## GaHf2C (space group R-3m)
PBEsol results
density of states within about 0.2 eV of the Fermi level: 0.279 states/eV per atom
mean Fermi velocity: 6.294 10⁵ m/s

## ZnIrTa (space group Imm2), cell parameters taken from TaIrAu
LDA results
density of states within about 0.2 eV of the Fermi level: 0.767 states/eV per atom
mean Fermi velocity: 3.544 10⁵ m/s

## ZnCu2V (space group P4/mmm)
PBEsol results
density of states within about 0.2 eV of the Fermi level: 0.694 states/eV per atom
mean Fermi velocity: 4.393 10⁵ m/s
shear modulus (Hill average): 57.58 GPa
Young's modulus (Hill average): 154.3 GPa
elastic constant C11: 225.7 GPa
elastic constant C12: 111.9 GPa

## InCu2Bi (space group Pmmn)
PBEsol results
density of states within about 0.2 eV of the Fermi level: 0.352 states/eV per atom

## PdFe4Hf (space group F-43m), strained +2.25% in shear between [110] and [001]
HSE06 results
density of states within about 0.2 eV of the Fermi level: 0.462 states/eV per atom
spin polarisation near the Fermi level: -27.90 %
largest spin moment on one atom: 3.052 μB
energy relative to the unstrained cell: 1.690 meV/atom
shear stress: 1.865 GPa

## CuZrBa (space group P4/nmm), cell parameters taken from BaZrPt
HSE06 results
density of states within about 0.2 eV of the Fermi level: 0.975 states/eV per atom

## Nb5Ru (space group P4/mmm), +1.6% uniaxial strain along [100], other dimensions held
HSE06 results
density of states within about 0.2 eV of the Fermi level: 0.681 states/eV per atom
energy relative to the unstrained cell: 3.757 meV/atom
uniaxial stress, positive in tension: 4.291 GPa

## CaSc2Cu3 (space group P4/mmm)
r²SCAN results
density of states within about 0.2 eV of the Fermi level: 0.732 states/eV per atom

## MgSe2 (space group R-3m), (0001)-plane biaxial strain: +3.6%, cell clamped out of plane
LDA results
density of states within about 0.2 eV of the Fermi level: 0.142 states/eV per atom
energy relative to the unstrained cell: 19.50 meV/atom
mean in-plane stress, positive in tension: 3.281 GPa

## CrVO2 (space group R-3m)
PBEsol+SOC results
remark: not the ground state
density of states within about 0.2 eV of the Fermi level: 0.733 states/eV per atom
largest spin moment on one atom: 2.515 μB
largest orbital moment on one atom, in size: 0.018 μB

## TaB2 (space group Pmmn)
HSE06 results
density of states within about 0.2 eV of the Fermi level: 0.349 states/eV per atom

## W2CuCS2 (space group P3m1)
PBEsol results
density of states within about 0.2 eV of the Fermi level: 0.468 states/eV per atom
Drude plasma energy (mean over directions): 3.234 eV
Drude plasma energy (in the basal plane): 3.752 eV
Drude plasma energy (along c): 1.795 eV
resistivity times mean free path, ρλ (mean over directions): 17.05 10⁻¹⁶ Ω m²
resistivity times mean free path, ρλ (in the basal plane): 12.77 10⁻¹⁶ Ω m²